| crystal | space group | system | functional | result |
|---|---|---|---|---|
| MnZnAsO | P4/nmm, #129 | ↑↑↓↓ spin order | DFT-PBEsol | largest spin moment on one atom 3.726 μB; energy relative to the parallel start 0.307 meV per Mn atom; density of states within about 0.4 eV of the Fermi level 0.486 states/eV per atom |
| IrRb₂CsO₄ | I-4m2, #119 | - | PBEsol+SOC | largest spin moment on one atom 0.793 μB; largest orbital moment on one atom, in size 0.016 μB |
| K3CeAs2S8 | P21/c | - | PBEsol+SOC | largest spin moment on one atom 0.770 μB; largest orbital moment on one atom, in size 0.781 μB |
| VAlO₃ | C2/m, #12 | ferromagnetic alignment | DFT (LDA) | largest spin moment on one atom 1.379 μB |